ScErO2 (R-3m, No. 166)
functional: HSE06
calculated Eg: 0.00 eV

ordered ZnS0.25Se0.25Te0.5 (Cm, No. 8), +3% strain applied along the [010] axis
functional: HSE06
calculated Eg: 1.24 eV